HSE06 gives calcium phosphide (Ca₅P₈) in C2/m ((001) in-plane biaxial strain of +2%) a mean atomic volume of 23.2 Å^3/atom.